First-principles data

- ScYN2 [P-3m1]: DFT-r2SCAN formation energy -2.07 eV per atom
- Mg5CdTeS2Se3 [Pmm2]: vdW-DF2 formation energy -1.16 eV per atom
- SiO2 [Pnma]: DFT-r2SCAN formation energy -2.81 eV per atom [measured: SiO2 (alpha quartz, P3121): formation enthalpy -910.7 kJ/mol (single crystal, 298.15 K)]
- WPdCu [Cmcm]: DFT-PBEsol formation energy 0.16 eV per atom